Calculations on tetragonal Al1 Au6 Ca1 (P4/mmm, no. 123) with DFT-r2SCAN yield a total DOS at the Fermi energy calculated with SOC of 0.40 per eV per atom.
Calculations on orthorhombic Ir1 O4 Rh1 (Cmmm, no. 65) with DFT-r2SCAN yield a total DOS at the Fermi energy calculated with SOC of 0.40 per eV per atom and an E$_{coh}$ (SOC) of 4.84 eV/atom.